{"formula": "tetragonal Ba2Pt2Pd2Sb3", "sg": "I-4m2", "xc": "PET-MAD-S 1.6 (machine-learned potential)", "formation enthalpy [eV atom⁻¹]": -0.84}
{"formula": "orthorhombic CrFe2Si3", "sg": "Cmmm", "xc": "MS-B86bl", "formation enthalpy [eV atom⁻¹]": -0.16}